Computed values

compound & symmetry & theory & remark & largest atomic moment [μB] & magnetisation [T] & size of the spin polarisation at Fermi level [%] & lead of parallel spins over the best other order [meV per magnetic atom] \\
\hline
cubic Hf2MoIr & Fm-3m, #225 & DFT-r2SCAN & the magnetic order is undecided & 0.14 & 0.03 & 30 & 2 \\